HSE06 run on Sr2HgGe in #123, P4/mmm-type order, 67% pairs of dissimilar atoms (remark: doubtful: it includes the strain energy of another functional's geometry) finished: configurational energy (Fm-3m ordering taken as zero) = 12.53 meV atom⁻¹
r2SCAN run on Ba2InBiO6 in #123, P4/mmm-type order, 67% pairs of dissimilar atoms finished: configurational energy (Fm-3m ordering taken as zero) = 15.35 meV atom⁻¹
PBEsol+U run on Ba2UCrO6 in #123, P4/mmm-type order, 33% pairs of dissimilar atoms (remark: doubtful: it includes the strain energy of another functional's geometry) finished: configurational energy (Fm-3m ordering taken as zero) = 73.60 meV atom⁻¹
r2SCAN run on Ba2ZrGeO6 in #123, P4/mmm-type order, 33% pairs of dissimilar atoms finished: configurational energy (Fm-3m ordering taken as zero) = 54.49 meV atom⁻¹
HSE03 run on Hf6ZrTiN2 in P4/mmm, P4/mmm order with 67% unlike pairs (remark: doubtful: it includes the strain energy of another functional's geometry) finished: configurational energy (Fm-3m ordering taken as zero) = -5.373 meV atom⁻¹
RPA@PBEsol run on MnFe3 in P4/mmm (remark: doubtful: it includes the strain energy of another functional's geometry) finished: configurational energy (Fm-3m ordering taken as zero) = -43.65 meV atom⁻¹
HSE06 run on Ir2ZnAl in #131 (remark: doubtful: it includes the strain energy of another functional's geometry) finished: configurational energy (Fm-3m ordering taken as zero) = 3.617 meV atom⁻¹
r²SCAN-L run on InFeIr2 in #123, P4/mmm-type order, 67% pairs of dissimilar atoms (remark: doubtful: it includes the strain energy of another functional's geometry) finished: configurational energy (Fm-3m ordering taken as zero) = 26.62 meV atom⁻¹
PET-MAD-S 1.6 (machine-learned potential) run on Ba2ScBiO6 in P4/mmm, P4/mmm order with 33% unlike pairs finished: configurational energy (Fm-3m ordering taken as zero) = 60.38 meV atom⁻¹
SevenNet-0 (machine-learned potential) run on Sr2ScRuO6 in #123, P4/mmm-type order, 67% pairs of dissimilar atoms finished: configurational energy (Fm-3m ordering taken as zero) = 42.59 meV atom⁻¹
r2SCAN run on GdAg2In in #123, P4/mmm-type order, 33% pairs of dissimilar atoms (remark: doubtful: it includes the strain energy of another functional's geometry) finished: configurational energy (Fm-3m ordering taken as zero) = 196.4 meV atom⁻¹
MACE-MPA-0 (machine-learned potential) run on ScAgIn2 in #123, P4/mmm-type order, 33% pairs of dissimilar atoms (remark: doubtful: the cells may differ in a second way, such as a distortion that only some of them made, so their differences needn't come from the stated change) finished: configurational energy (Fm-3m ordering taken as zero) = -27.18 meV atom⁻¹
SOGGA run on MgNi2Ga in #123 (remark: doubtful) finished: configurational energy (Fm-3m ordering taken as zero) = 6.306 meV atom⁻¹
PET-OMAD-S (machine-learned potential) run on CdHfF6 in #123, P4/mmm-type order, 67% pairs of dissimilar atoms finished: configurational energy (Fm-3m ordering taken as zero) = 56.34 meV atom⁻¹
MACE-MPA-0 (machine-learned potential) run on RhPdIn2 in #123, P4/mmm-type order, 33% pairs of dissimilar atoms finished: configurational energy (Fm-3m ordering taken as zero) = -14.65 meV atom⁻¹
HSE06 run on AgSbH6 in #123, P4/mmm-type order, 67% pairs of dissimilar atoms (remark: doubtful: it includes the strain energy of another functional's geometry) finished: configurational energy (Fm-3m ordering taken as zero) = 45.24 meV atom⁻¹